Simulation summary

[HSE06 on r2SCAN geometries] amorphous In-Ga-Zn-O (In:Ga:Zn = 2:1:3), Ga atom (bonded to 4 O; 3.21 Å from the defect) at an O vacancy holding two H (charge 0; as two H on metals; the missing O was bonded to 1 In, 1 Ga and 2 Zn; nearest metals Ga at 1.9 Å, Zn at 2.1 Å, Zn at 2.1 Å, In at 2.4 Å and Zn at 3.3 Å) (remark: such values missed their lab check; a learned potential made the glass): C_Q (e²qQ/h) of ⁷¹Ga = 10.2 MHz
[r2SCAN meta-GGA] a-In-Ga-Zn-O (In:Ga:Zn = 3:2:1) containing an O_i defect, at a site where it rests at charge 0 as a peroxide ion, with O bonded to Ga at 1.89 Å, Ga at 2.06 Å, and O bonded to Ga at 2.08 Å, In at 2.15 Å, In at 2.34 Å (remark: a learned potential made the glass; not checked against measurements, and a related check on crystals missed; a single hole may be bound too weakly; one site in one model): acceptor level (0/-1) below Ec = 0.51 eV, double acceptor level (-1/-2) below Ec = 0.45 eV, acceptor ionization energy (0/-1) = 0.94 eV, double acceptor level (-1/-2) above Ev = 1.00 eV
[ωB97M-V//ωB97X-D3(BJ)] gaseous TaMe3⁻, anion of: trimethyltantalum (remark: a ground state's spin is unsure): 2S+1 (ground state) = 2
[r2SCAN meta-GGA] In2O3 with an amorphous structure, O atom (neighbours In at 2.18 Å (which has 5 O), In at 2.19 Å (5 O), In at 2.21 Å (5 O), In at 2.24 Å (6 O); 2.32 Å from the defect) at interstitial H (charge -1; as H on metal; nearest metals In at 1.7 Å, In at 2.0 Å, In at 3.0 Å, In at 3.1 Å and In at 3.1 Å) (remark: not checked against measurements; a learned potential made the glass; usually not the lowest form at this charge; includes a lasting rearrangement of the glass; without the cell's charged background, about 0.2 eV higher per unit of positive charge; with the core hole its sign may differ): O 1s binding energy shift without final-state effects, relative to the O average in the defect-free film = -0.05 eV, O 1s binding energy shift in the initial-state approximation, relative to the same atom without the defect = -0.28 eV
[DFT-LDA] wurtzite AlN co-doped with B (8.33% of cation sites) and Y (8.33% of cation sites), σ = 0, single SQS configuration, Al40B4Y4N48: static dielectric constant perpendicular to c at fixed strain = 9.57, static relative permittivity εr along c at constant strain = 11.22
[LAK on r2SCAN geometries] amorphous GaZnO_x (Ga/Zn = 5/1), Ga atom (neighbours O at 1.89, 1.89 and 1.91 Å; H at 1.84 Å; nearest metal Ga at 2.63 Å; 1.7 Å from the defect) at an O vacancy holding one H (charge 0; as H on metal; the missing O was bonded to 3 Ga; nearest metals Ga at 1.7 Å, Ga at 1.9 Å, Ga at 2.1 Å, Ga at 3.4 Å and Ga at 3.5 Å) (remark: a learned potential made the glass; it may ionize in a larger cell; this form is never the stable one in HSE06): s-projected atomic spin population (PAW sphere) = 0.041 electrons, p component of the local spin magnetization in the PAW sphere = 0.041 electrons, d-orbital spin population in the atom's PAW sphere = 0.010 electrons
[PBE0-D3(BJ)//ωB97X-D3(BJ)] gas-phase dissociative ionization e⁻ + PH2Me → PHMe⁺ + H + 2 e⁻ (remark: not checked against measurements): thermochemical threshold Eth(0 K) = 12.08 eV
[HISS] baddeleyite-type HfO2, Zr substitutional on Hf adjacent to an O vacancy defect, O site, CN = 3 (Hf), d_avg = 2.08 Å, M = 0 μB (q = +2), 1 μB (q = +1) (remark: the host also self-traps holes; such values missed their lab check): emission linewidth at 0 K for hole capture by the +1 charge state = 0.54 eV
[HSE06 on r2SCAN geometries] amorphous In-Ga-Zn-O (In:Ga:Zn = 4:1:1), O atom (bonded to 2 In and 1 Ga; 3.32 Å from the defect) at interstitial H (charge +1; as a hydroxyl; nearest metals In at 2.6 Å, Zn at 2.6 Å, In at 2.7 Å, In at 2.8 Å and Ga at 3.2 Å) (remark: such values missed their lab check; a learned potential made the glass): ¹⁷O quadrupole coupling C_Q (eQV_zz/h) = 5.34 MHz
[a collision-limit estimate on ωB97M(2)//PBE0-D3(BJ)] the gas-phase reaction RuCpEt(CO)2 → RuEt(CO)2 + Cp (remark: not checked against measurements; far from the other functionals): common logarithm of an upper bound on the high-pressure-limit rate constant in s⁻¹ at 200 °C = -25.2, common logarithm of an upper bound on the high-pressure-limit rate constant in s⁻¹ at 300 °C = -17.2, common logarithm of an upper bound on the high-pressure-limit rate constant in s⁻¹ at 400 °C = -11.6
[r2SCAN+rVV10] 2×1-reconstructed Ge(001), otherwise H-terminated, reaction Cl* + H* → HCl(g) (recombinative desorption) at the two atoms of one dimer (Ge-Cl and Sn-H), in-plane supercell area 2.56 nm² (remark: this method missed its lab check on barriers): ΔE‡ = 1.54 eV, Ea,rev (from adsorbed products) = 0.11 eV, energetic span δE, max(Ej − Ei) with state j after state i, desorption included = 1.73 eV
[DFT (PBEsol)] Si adatom on the FeB-type TiSi(001) surface with mixed Si/Ti termination, most stable termination, unreconstructed (remark: not checked against measurements; this ideal face wouldn't be stable in equilibrium): effective formation energy (stoichiometric bulk reference, 300 °C) = 0.01 eV
[transition-state theory on rev-vdW-DF2//r2SCAN+rVV10] Si0.5Ge0.5(100)(2×1) at 1 ML H coverage (one H on each dimer atom), reaction BuSH → SBu* + H* (by S-H scission, opening one of the surface's Si-Ge bonds; BuSH = butanethiol), surface cell area 1.22 nm², p = 10 Pa (remark: this method missed its lab check on sticking probabilities; a higher saddle may lie on the way; one random arrangement of the alloy; the product can fall back, so it assumes a further step that takes 1 s; the saddle covers only part of the step): log₁₀ of the net reaction rate per surface site (s⁻¹) at 150 °C, side reactions ignored = -9.5, log₁₀ of the net reaction rate per surface site (s⁻¹) at 250 °C, side reactions ignored = -8.1, log₁₀ of the net reaction rate per surface site (s⁻¹) at 350 °C, side reactions ignored = -8.6, log₁₀ of the net reaction rate per surface site (s⁻¹) at 450 °C, side reactions ignored = -9.2
[DLPNO-CCSD(T)/CBS//B3LYP-D4 plus ωB97M-V/SMD solvation with no outer waters] the aqueous equilibrium [Ru(H2O)6]²⁺ + C3H4N2 ⇌ [Ru(C3H4N2)(H2O)5]²⁺ + H2O, ligand, in any protonation state: pyrazole (remark: the same calculation in ωB97M-V/SMD missed its lab check; the method's mean absolute error on like measurements is 9.5 log units): log10 of the complex formation constant at 25 °C = 8.9
[scalar-relativistic Hartree-Fock] an isolated pair of neutral Na and Te atoms, lowest electronic state found, classical scattering by the repulsive part of the potential, by centre-of-mass energy (remark: not checked against measurements; the basis may hold a barely bound electron too tightly): σMT(E = 3000 eV) = 0.516 Å²
[transition-state theory on r2SCAN+rVV10] bare Ru(0001) surface, reaction Hf(OtBu)4 → C16H35HfO4* + H* (by C-H scission; Hf(OtBu)4 = tetrakis(tert-butoxo)hafnium) at a full inhibitor layer of bis(dimethylamino)dimethylsilane (bound by SiMe2(NMe2)2 → SiC6H17N2* + ½ H2; 1.9 per nm²), less one molecule per cell,, surface cell area 1.57 nm², p = 10 Pa (remark: not checked against measurements; assumes that the H is carried off; with estimated vibrations): log₁₀ of the net reaction rate per surface site (s⁻¹) at 150 °C, side reactions ignored = 3.8, log₁₀ of the net reaction rate per surface site (s⁻¹) at 250 °C, side reactions ignored = 2.3, log₁₀ of the net reaction rate per surface site (s⁻¹) at 350 °C, side reactions ignored = 1.0
[r2SCAN meta-GGA] amorphous InGaZnO4 of low density (5.53 g/cm³), In atom (neighbours O at 2.09, 2.09, 2.12, 2.13 and 2.29 Å; nearest metal Zn at 3.00 Å), defect-free, quenched sample 1 (remark: not checked against measurements; a learned potential made the glass): In 1s binding energy shift without final-state effects, relative to the In average in the defect-free film = 0.18 eV
[optB88-vdW//r2SCAN+rVV10] amorphous TiO2 with 4.1 OH/nm², reaction O-H* + MoCp2H2 → O-MoH(C5H5)2* + H2 (MoCp2H2 = bis(cyclopentadienyl)dihydridomolybdenum), in-plane cell area 1.46 nm² (remark: not checked against measurements; one patch of a glass that a learned potential made): reaction energy from the separated reactants to the adsorbed products = -0.83 eV, reaction energy to the fully separated products, referenced to the separated reactants = -0.75 eV, E_des of the gaseous product = 0.08 eV
[r2SCAN meta-GGA] amorphous In-Ga-Zn oxide (In:Ga:Zn = 1:2:1), O atom (bonded to 1 In and 2 Ga; 2.92 Å from the defect) at an O vacancy (charge 0; the missing O was bonded to 1 In, 2 Ga and 1 Zn; nearest metals Ga at 1.6 Å, In at 1.6 Å, Zn at 1.9 Å, Ga at 3.2 Å and Ga at 3.2 Å) (remark: such values missed their lab check; a learned potential made the glass; includes a lasting rearrangement of the glass): ¹⁷O quadrupole coupling C_Q (eQV_zz/h) = 5.25 MHz, asymmetry parameter η of the electric field gradient tensor = 0.69
[HSE06 hybrid DFT] rutile MgF2 (P42/mnm), As on F's site (remark: the host's gap may be too narrow): acceptor ionization energy (0/-1) = 6.86 eV, acceptor level (0/-1) below Ec = 2.60 eV, double acceptor level (-1/-2) above Ev = 7.69 eV, double acceptor level (-1/-2) below Ec = 1.77 eV
[DD-PBE0 on HSE06 geometries] wurtzite GaN (P63mc), Ga vacancy defect adjacent to a F interstitial, charge -1, spin 1/2, about C1 symmetry, nucleus: Ga with 4 N at 1.91 to 1.96 Å, 1.91 Å from the atom with the most spin (remark: the isotropic part lacks core polarization): ⁶⁹Ga isotropic hyperfine coupling = -96.8 MHz, b(⁶⁹Ga) (axial hf term, A∥ = a + 2b) = 0.98 MHz
[B2GP-PLYP-D3(BJ)//ωB97X-D3(BJ)] CF2ICF2 + I channel of gas-phase CF2ICF2I dissociation, parent molecule: tetrafluoro-1,2-diiodoethane (remark: not checked against measurements): bond dissociation energy D_0 = 2.09 eV
[RPBE//rev-vdW-DF2] Al(C2H5)F2 adsorbed on Al/Rh-terminated RhAl(110) (remark: the same calculation in rev-vdW-DF2 missed its lab check on binding energies): harmonic Gibbs free energy of adsorption at 10 Pa and 200 °C = 0.31 eV, harmonic Gibbs free energy of adsorption at 10 Pa and 300 °C = 0.59 eV, harmonic Gibbs free energy of adsorption at 10 Pa and 400 °C = 0.87 eV
[PBE0-D3(BJ)//ωB97X-D3(BJ)] dissociative electron attachment to gas-phase MoOF2 yielding MoF2⁻ + O (remark: not checked against measurements; a ground state's spin is unsure): thermochemical threshold Eth(0 K) = 5.17 eV
[DFT-LDA] lanthanum-doped HfO2 in the polar Pca2_1 phase, La on 12.5% of cation sites with compensating V_O on 3.12% of O sites, (111) film, 0% biaxial strain, one Hf28La4O62 SQS (remark: not checked against measurements; the polar phase is strongly distorted): calculated VBM–CBM gap (counting any defect levels) = 3.9 eV
[HSE06 on r2SCAN+rVV10 geometries] 5-layer stack of BN in Ab Bc Cb Bc Ab stacking, anion positions in capital letters, lowest atomic plane first (remark: not checked against measurements): energy of the conduction band bottom at M with the top-side vacuum level set to zero = -1.179 eV, CBM weight on layer 1 from the bottom = 6 %, CBM weight on layer 2 from the bottom = 23 %, CBM weight on layer 3 from the bottom = 41 %, CBM weight on layer 4 from the bottom = 23 %, CBM weight on layer 5 from the bottom = 6 %
[r2SCAN meta-GGA] polar orthorhombic (Pca21) Hf0.5Zr0.5O2 with Ti on 6.25% of the cation sites, (111) film at +1% biaxial strain, one quasi-random Hf15Zr15Ti2O64 cell, uniform polarization reversal with the polar and spacer layers swapping roles (remark: not checked against measurements): ΔE(reversed − initial), same dopant site occupancy = 0.0 meV per formula unit, spontaneous polarization Ps (half the switched charge along c) = 45.9 μC cm⁻²
[r2SCAN+rVV10 on rescaled rev-vdW-DF2 geometries] one Ag atom filling a single W vacancy 1.2 Å beneath the Si-terminated (112) facet of tetragonal-phase WSi2, Ag moves off-site on relaxation (remark: the same calculation in rev-vdW-DF2 missed its lab check on pure metals): substitution energy E_sub (Ag on the W site, elemental solid reference states) = 2.55 eV, segregation energy ΔE_seg referenced to a like site 5.1 Å beneath the surface (negative values favour this site) = -1.02 eV
[harmonic transition-state theory on r2SCAN+rVV10//rev-vdW-DF2] the reaction Al(Cp)* → Al* + (Cp)* on Al-terminated θ-CuAl2(001) precovered with 10.9 Al per nm², 1.46 nm² cell (remark: the same calculation in rev-vdW-DF2 missed its lab check on clean surfaces' barriers): log10 of the reaction probability per incident gas molecule at 300 °C = 0.0
[r2SCAN+rVV10] a shorted capacitor of polar (Pca21) HfO2 (001) between Ag(111) electrodes, 8 cation planes thick, fcc Ag strained to fit the film, abrupt single-domain model, polarization counted from cubic fluorite (remark: not checked against measurements): fraction of the bulk out-of-plane polarization retained at the center of the film = 99 %
[r2SCAN meta-GGA] hafnium-doped β-Ga2O3 (C2/m) at a doping level of 6.3×10²⁰ cm⁻³ (1.67% of the gallium sites), neutral dopant in a periodic supercell, site coordinated by 6 O, undoped r2SCAN lattice parameters, without SOC (remark: not checked against measurements): EF relative to the CB edge (undoped host, equal number of excess electrons, jellium countercharge) = 0.840 eV
[B2GP-PLYP-D3(BJ)//ωB97X-D3(BJ)] electron-attachment-induced OH loss from gas-phase SiCl(OH) giving SiCl⁻ (remark: not checked against measurements): thermochemical threshold Eth(0 K) = 4.10 eV